Computed values

## LaInO (P4/nmm), (001) facet
DFT (r2SCAN) results
surface energy per unit area: 0.8 J/m2